Computed values

Calculations on the reaction N-H* + Hf(NMe2)4 → N-Hf(NMe2)3* + HNMe2 (Hf(NMe2)4 = tetrakis(dimethylamido)hafnium) at a full inhibitor layer of methanesulfonic acid (bound by MeSO3H + NH2* → CH3SO3* + NH3; 3.4 per nm²), less one molecule per cell, on amorphous Si₃N₄ surface with 4.3 NH₂ nm⁻² and 4.3 NH nm⁻² (surface cell area 1.16 nm², p = 10 Pa) with transition-state theory on r2SCAN+rVV10 (remark: not checked against measurements; its edge-sharing tetrahedra may be unusually reactive; one patch of a glass that a learned potential made; the slab has a lower form; with estimated vibrations) yield a Arrhenius activation energy of the reaction from the adsorbed state (250 °C) of 1.26 eV, a log10 of the prefactor of the reaction from the adsorbed state in s⁻¹ (250 °C) of 13.1, a log10 of the rate constant of the reaction from the adsorbed state in s⁻¹ (250 °C) of 1.0, a log10 of the reverse rate constant in s⁻¹ (250 °C) of 9.3 and a log10 of the reaction probability per collision (250 °C) of -14.8.
With rev-vdW-DF2, we obtain for CH₃NH₂_ads → CH₂NH₂_ads + H_ads on silicon-terminated TiSi₂(111) with the C54 structure (remark: this method missed its lab check; the barrier may be too low, as DFT didn't follow the whole path) an activation barrier from the adsorbed reactant of 1.35 eV and an energy of the transition state relative to the gas-phase reactant of 0.49 eV.
Calculations on a defect pair of an oxygen-site vacancy and a hydrogen interstitial in monoclinic hafnia (P2₁/c) (charge -1, at a 4-fold site of O, C1 symmetry, local vibrational mode: the 2nd highest of 3) with HSE06 at r2SCAN's lattice yield a harmonic wavenumber of 1155 cm-1.
Calculations on a Si atom (bonded to 3 O at 1.61 to 1.64 Å and 1 N at 1.71 Å; bonded to the added N; 3.2 Å into the amorphous SiO2 from the interface) at a Si dangling bond (backed by three O) with added NH2 (charge 0; 2.7 Å into the amorphous SiO2 from the interface) in a stack of SiO₂ film on the Si(001) substrate with HSE06 ΔSCF (remark: atoms' shifts narrowly missed their lab check; one small model of the interface; the frozen core made Si's shifts 12% too large in test molecules; includes this model's interface dipole) yield a core-level Si 2p binding-energy shift (relative to the mean line inside the Si without the defect) of 3.57 eV.